We ran r²SCAN on a substitutional ruthenium impurity at the iridium site (site 2 of 3) in orthorhombic Ir4 La2 Mg1 Si3 (C222, orthorhombic) (substitution level 1/12) and found that its electronic density of states near the Fermi level (within about 0.4 eV) is 0.504 states/eV per atom.
We ran WC on a neutral vacant cesium site in rhombohedral Br2 Cs1 Tl1 (R-3m, rhombohedral) (28-atom supercell, referenced to the pure elements) (remark: doubtful: it includes the strain energy of another functional's geometry) and found that its formation energy is 4.55 eV.
When a substitutional sulfur impurity at the selenium site in tetragonal Cu2 P1 Se4 (I-42m, tetragonal) (substitution level 1/20) is calculated with PET-MAD-S 1.6 (machine-learned potential), the ΔE_sub is -0.28 eV.
When a neutral vacant silver site in tetragonal Ag2 Au3 (P4/m, tetragonal) (supercell size: 30 atoms) is calculated with PBEsol, the electronic density of states near the Fermi level (within about 0.4 eV) is 0.255 states/eV per atom.
We ran r²SCAN on a (110)-oriented tetragonal Al3 Co2 Ti1 surface (P4/mmm, tetragonal) (4.0 Å thick layer) and found that its average nearest-neighbor distance ⟨dNN⟩ is 2.483 Å, its z_max − z_min of the slab's atomic positions is 2.166 Å and its min. internuclear distance is 2.439 Å.
When a substitutional boron impurity at the carbon site (next to 3 Ta and 3 V) in rhombohedral C2 Hf1 Ta1 V1 (R3m, rhombohedral) (substitution level 1/14) is calculated with HSE06 (remark: doubtful: it includes the strain energy of another functional's geometry), the ΔE_sub is 0.52 eV.
When a neutral Cu interstitial in TaWSSe3 (P-3m1) (36-atom cell) is calculated with rVV10, the electronic density of states near the Fermi level (within about 0.4 eV) is 0.418 states/eV per atom.
When orthorhombic Se5 Sr2 Te1 (Cmm2, orthorhombic) is calculated with HSE06, the average Se nearest-neighbor distance is 2.451 Å.
When a (11-20)-oriented hexagonal Mo1 N4 Ta1 W2 surface (P-6m2, hexagonal) (4.3 Å thick layer) is calculated with r²SCAN, the E_surf is 2.71 J/m2.
We ran HSE06 on a (11-20)-oriented trigonal Co1 Ni2 Pd1 surface (P3m1, trigonal) (6.4 Å thick layer) (remark: doubtful: the run may have ended in a false, metastable or unconverged electronic or spin state) and found that its work function is 4.21 eV.
When a 2D form of As1 Se2 is calculated with PBEsol, the VBM depth below vacuum is 4.95 eV.
When monoclinic Ba3 Mg2 O14 Si4 Sr1 (Cm, monoclinic) is calculated with SevenNet-0 (machine-learned potential), the energy relative to the composition-weighted average of Ba2MgSi2O7 and Sr2MgSi2O7 in their P-421m forms is 1.441 meV/atom.
We ran optPBE-vdW on tetragonal Ni1 Ru1 Sc1 Si2 (I-4m2, tetragonal) (remark: doubtful: it includes the strain energy of another functional's geometry) and found that its formation energy is -0.73 eV/atom.
When a (11-20)-oriented rhombohedral C1 Nb1 Ti1 surface (R3m, rhombohedral) (4.6 Å thick layer) is calculated with optPBE-vdW, the work function is 3.54 eV.
We ran HSE06 on a (110)-oriented tetragonal Ba1 Ca3 Se4 surface (P4/mmm, tetragonal) (9.2 Å thick layer) and found that its average nearest-neighbor distance ⟨dNN⟩ is 2.952 Å, its z_max − z_min of the slab's atomic positions is 6.591 Å and its min. internuclear distance is 2.854 Å.
We ran r²SCAN on monoclinic C3 Co1 S6 Ta6 (C2/m, monoclinic) and found that its lattice parameter a is 5.719 Å, its b lattice parameter is 9.904 Å and its cell length c is 8.687 Å.
We ran MS1 on a substitutional selenium impurity at the sulfur site (site 2 of 3) in hexagonal Ga1 In1 S3 (P61, hexagonal) (substitution level 1/18) (remark: doubtful: it includes the strain energy of another functional's geometry) and found that its ΔE_sub is 0.18 eV.
When hexagonal C1 N1 Ta2 (P-6m2, hexagonal) is calculated with r2SCAN+SOC (remark: doubtful: it includes the strain energy of another functional's geometry), the formation energy is -0.83 eV/atom.
When a 2D form of rhombohedral Ga2 S1 Se1 (R3m, rhombohedral) (2-layer) is calculated with LDA, the directionally averaged hole effective mass (harmonic mean) is 2.819 m_e.
When a (010)-oriented monoclinic Al1 Ga2 Sr2 surface (C2/m, monoclinic) (6.9 Å thick layer) is calculated with SOGGA, the work function is 3.05 eV.
We ran PBEsol on a neutral vacant hafnium site in tetragonal Ge2 Hf2 Ru1 (P4/mbm, tetragonal) (supercell size: 30 atoms) and found that its electronic density of states near the Fermi level (within about 0.4 eV) is 0.481 states/eV per atom.
We ran LDA on a (11-20)-oriented rhombohedral Cu1 La2 Ni1 O6 surface (R-3, rhombohedral) (8.2 Å thick layer) and found that its work function is 6.04 eV.
We ran r2SCAN+SOC on a neutral vacant palladium site (12-fold site) in hexagonal Pd6 Sb2 Sn1 (P-62m, hexagonal) (27-atom supercell, referenced to the pure elements) (remark: doubtful: it includes the strain energy of another functional's geometry) and found that its formation energy is 0.88 eV.
When a (110)-oriented CsCl-type CaHg surface (10.5 Å thick layer) is calculated with r²SCAN, the work function is 3.23 eV.